Crystal  Case  Theory  Remark  Result
gas-phase reaction AlCl2(OCH2CF3)⁻ → AlCl(OCH2CF3)⁻ + Cl  -  ωB97M-V//ωB97X-D3(BJ)  not checked against measurements  energy of dissociation at 0 K 3.80 eV
CsCl-type NiAl Σ3 (111)[1-10] symmetric tilt boundary with Cu replacing Ni  areal solute density 7.04 atoms/nm²  PBEsol + Landauer transport  the same calculation in r2SCAN missed its lab check on pure metals' clean boundaries; may not be converged  ΔRA relative to the clean boundary 0.091 fΩ m²; Sharvin-corrected specific resistance 0.771 fΩ m²; 1 − T̄ (T̄ = mean electron transmission probability) 45.5 %; Landauer conductance divided by cross-sectional area 0.5904 ×10¹⁵ S/m²
the gas-phase dissociative ionization e⁻ + GaMe(OAc) → GaMe⁺ + OAc + 2 e⁻  -  CCSD(T)//ωB97X-D3(BJ)  not checked against measurements  reaction threshold energy from thermochemistry at 0 K 11.03 eV
baddeleyite-type HfO<sub>2</sub>  interstitial N atom next to an interstitial H atom (N<sub>i</sub>–H<sub>i</sub>), charge -1, spin 1/2, about C1 symmetry, nucleus: O with 3 Hf at 2.03 to 2.06 Å, 4.36 Å from the atom with the most spin  r2SCAN on HSE06 geometries  this charge is never the stable one  e²qQ/h for ¹⁷O -1.02 MHz; integrated spin magnetization in the atom's Voronoi volume 0.025 electrons